[HSE06] orthorhombic Al₂Ir₃Mn₃Ta₃Tl (Imm2, No. 44) (remark: doubtful): average electron effective mass = 0.32 mₑ
[r2SCAN] monoclinic Au₂Ba₄OS₇Sr (Cm, No. 8): average electron effective mass = 0.39 mₑ
[TASK] rhombohedral ordered Cd₀.₄Zn₀.₆Te (R3m, No. 160): average electron effective mass = 0.14 mₑ
[PBEsol] monoclinic Be₄KLi₂NaP₃Sb (Cm, No. 8) (remark: doubtful): average electron effective mass = 0.63 mₑ
[LAK] LiCa2NTe (P4/mmm): average electron effective mass = 0.34 mₑ
[PBEsol] orthorhombic BrCl₃Li₂Mg (Amm2, No. 38): average electron effective mass = 0.36 mₑ
[r2SCAN] orthorhombic BaCa₂S₃ (Immm, No. 71): average electron effective mass = 0.49 mₑ
[BEEF-vdW] RbKSb2F8 (C2): average electron effective mass = 1.62 mₑ
[r2SCAN] monoclinic HgSeTeZn (Cc, No. 9): average electron effective mass = 0.04 mₑ
[PBEsol+U] rhombohedral AsOYZn (R3̄m, No. 166) (remark: doubtful): average electron effective mass = 0.34 mₑ
[r2SCAN] orthorhombic InN₄PZn₂ (Pmn2₁, No. 31): average electron effective mass = 0.26 mₑ
[PBEsol+D3] MgPb5ZnTe7 (R3m): average electron effective mass = 0.53 mₑ